Computed values

* HfZr3Si4 (Pm): DFT-r2SCAN elastic constant (C44) 147 GPa, elastic constant (C55) 101 GPa, elastic constant (C66) 84.4 GPa, elastic constant (C15) -1.0 GPa, elastic constant (C25) 0.5 GPa, elastic constant (C35) -0.6 GPa
* Ge1 Se4 Ti1 (Cmc2$_1$, no. 36): r²SCAN+rVV10 elastic constant (C44) 17.6 GPa, elastic constant (C55) 29.1 GPa, elastic constant (C66) 15.6 GPa